Computed values

## Hg3SeS3 (space group P-1)
r²SCAN+rVV10 results
density ρ: 7.35 g/cc
decomposition energy ΔEd (compound minus competing phases): 84 meV atom⁻¹
cohesive energy (E_coh): 2.15 eV/atom